[HISS] Cr2NiB2 (Immm), (100) surface, 10.6 Å film: theoretical band gap = 0.00 eV
[TM] tetragonal RuAl3 (P42/mnm), (100)-oriented surface, t_film = 9.7 Å: surface energy γ = 2.40 J m⁻²
[HSE] α-cristobalite beryllium difluoride (P41212), point defect F_i[0], 48-atom cell, Be-rich growth conditions: formation energy = 7.37 eV
[AM05] BaCdBiF, (100) film, about 9 Å thick (on the ordered crystal's own axes), with Sb for the outermost Bi: electron affinity = 1.73 eV
[AM05] tetragonal CuAl2Se4 (P-42m), point defect V_Se[0], 28-site supercell: density of states within about 0.4 eV of the Fermi energy = 0.465 states/eV per atom
[r²SCAN] orthorhombic Sr4TiCoO8 (Cmmm), point defect V_O[0] (next to 1 Co), 28-site supercell: mean outward NN displacement Δr around the defect = 0.178 Å, largest displacement of a host atom = 0.209 Å
[GGA-PBEsol] rhombohedral ZnInAsSe (R3m) (remark: without LO-TO splitting): highest optical phonon frequency at Γ = 230 cm-1
[r²SCAN] rhombohedral Pb3Sn2STe4 (R3m): volume = 32.4 Å³/atom
[r²SCAN] Rb5SrK2Zn4Ge4 (Cm), far pair: theoretical max. energy gap near EF = 0.307 eV, theoretical highest occupied to lowest unoccupied eigenvalue gap = 0.000 eV
[PET-MAD-S 1.6 (machine-learned potential)] tetragonal Ti4Cu3Al (P4mm), point defect Mo_Ti (site 2 of 4), substituted fraction x = 1/16: energy of substitution = 0.60 eV
[AM05] MgZrZn2 (Fm-3m), (110) surface, 6.9 Å film: work function Φ = 3.69 eV
[HSE] orthorhombic HfTiV2O8 (Cmmm), (100)-oriented surface, t_film = 9.7 Å (remark: doubtful): electron affinity = 5.96 eV
[r²SCAN] tetragonal MgMnAu2 (P4/mmm): density of states within about 0.4 eV of the Fermi energy = 0.342 states/eV per atom, spin polarization near the Fermi level = -20.44 %, largest on-site spin moment = 4.314 μ_B
[GGA-PBEsol] tetragonal MgZr3N4 (I4/mmm): volume = 11.5 Å³/atom
[HSE] hexagonal scandium monosulphide (P63/mmc), point defect Y_Sc, substituted fraction x = 1/18: density of states within about 0.4 eV of the Fermi energy = 0.415 states/eV per atom
[HISS] hexagonal PdCu2Sn2 (P-6m2): density of states within about 0.4 eV of the Fermi energy = 0.225 states/eV per atom